1. intermetallic GdPdIn2 (Cmcm): DFT-r2SCAN average volume per atom 22.3 Å^3/atom
2. yttrium gallium carbide (Y4Ga2C) (I4/mmm): DFT-r2SCAN average volume per atom 24.1 Å^3/atom
3. intermetallic Sc4RuPd (P4/mmm): DFT-r2SCAN average volume per atom 19.7 Å^3/atom
4. nickel gold nitride (Ni4AuN) (C2/c): DFT-r2SCAN average volume per atom 11.1 Å^3/atom
5. IrZn (C2/m): DFT-r2SCAN average volume per atom 13.9 Å^3/atom
6. InPoI (P21/c): r2SCAN+rVV10 average volume per atom 40.0 Å^3/atom
7. calcium rhodium arsenide (CaRh4As3) (P4/mmm): DFT-r2SCAN average volume per atom 16.9 Å^3/atom
8. sodium ferrate (Cmcm): r2SCAN+U average volume per atom 13.4 Å^3/atom